crystal	space group	theory	bulk modulus [GPa]
Al$_3$N$_2$P	#156	GGA-PBEsol	131
L12 ScPt3	Pm-3m	optB88-vdW	202
Hg$_3$S$_2$Se	#156	LDA	67
YGaN2	P4/mmm	GGA-PBE	153